{"formula": "beta-Ga2O3", "sg": "C2/m", "case": "C on O's site next to interstitial Ga, charge +1, at a 3-fold site of O and a 4-fold site of Ga, C1 but nearly Cs symmetry", "xc": "HSE06 at r2SCAN's lattice", "mean C–Ga distance (defect C to 2 Ga neighbours) [Å]": 1.851}